With MACE-MPA-0+D3(BJ) (machine-learned potential), we obtain for Ga4PAs2Sb (P3m1) a V/N of 24 Å3/atom.

With rev-vdW-DF2, we obtain for InAgO (Pma2) (uniaxial strain ε = -0.8% along [010]) a lattice constant a of 6.916 Å, a unit-cell parameter b of 3.986 Å, a length of lattice vector c of 8.313 Å, a density ρ of 6.918 g/cm^3, an average nearest-neighbor distance ⟨dNN⟩ of 2.149 Å and a distance from indium to the closest atom in its first coordination shell of 2.164 Å.

With GGA-PBEsol, we obtain for LaCuOSe (P4/nmm) (+2% uniaxial strain along [100], other dimensions held) an average nearest-neighbor distance ⟨dNN⟩ of 2.419 Å, a distance from copper to the closest atom in its first coordination shell of 2.484 Å and a longest Cu–neighbour distance in the first coordination sphere of 2.507 Å.

Calculations on PbZn4S5 (I-4m2) with GGA-PBE (remark: doubtful) yield a hole eff. mass (directional harmonic avg.) of 0.400 mₑ.